Simulation summary

AlY₃O₆ (Cmc2₁, no. 36) (at p = 9 GPa) was studied in r2SCAN, where its density equals 5.226 g/cm³, its mean distance to the nearest neighbour equals 1.961 Å and its shortest distance from Al to another atom equals 1.742 Å. NaAg2ScCl6 (R3) was studied in PBEsol, where its shear modulus (Hill average) equals 8.20 GPa, its Young's modulus (Hill average) equals 22.82 GPa, its elastic constant C11 equals 48.52 GPa, its elastic constant C12 equals 31.94 GPa and its elastic constant C13 equals 28.44 GPa.